Calculated properties

formula	symmetry	case	functional	remark	result
AlCo4W	#164	(10-10) surface plane, slab thickness = 8.0 Å	r2SCAN	-	magnetic moment 1.1 Bohr magnetons per atom
MgLiFrTe2	#119	(100) surface plane, slab thickness = 11.5 Å	HSE06	doubtful: the cells may differ in a second way, such as a distortion that only some of them made, so their differences needn't come from the stated change	ionisation energy 4.9 eV
ordered Cd0.4Zn0.6S0.2Te0.8	#160	(11-20) surface plane, slab thickness = 8.6 Å	Stillinger-Weber (force field)	-	surface formation energy 0.6 J/m²
SnPbSSe	#160	(11-20) surface plane, slab thickness = 4.2 Å	r2SCAN+rVV10	doubtful: the cells may differ in a second way, such as a distortion that only some of them made, so their differences needn't come from the stated change	conduction band minimum below the vacuum level 3.3 eV